formula & symmetry & method & result \\
\hline
Ba$_2$Ir$_3$O$_{12}$Sr & Cm & r2SCAN meta-GGA & net magnetic moment μ 0.00 μ_B/atom \\
Rb3As & P63/mmc & r2SCAN+rVV10 & d$_{NN}$(Rb–As) 3.48 angstrom \\
Na2SnH2F8 & C2/m & r2SCAN meta-GGA & electron effective mass at 11° from c* 0.71 m0; b-axis electron effective mass 0.74 m0; electron effective mass at 11° from the a axis 0.75 m0 \\
Ba$_2$Ga$_2$Zn & Immm & r2SCAN meta-GGA & mean atomic volume 30.6 Å³ per atom \\